{"compound": "C3Ge5", "space_group": "Cm", "method": "r2SCAN", "shortest distance from C to its first shell of neighbours [Å]": 1.568, "longest distance from C to its first shell of neighbours [Å]": 1.571}
{"compound": "monoclinic disilver carbonate", "method": "r2SCAN", "shortest distance from C to its first shell of neighbours [Å]": 1.283, "longest distance from C to its first shell of neighbours [Å]": 1.296}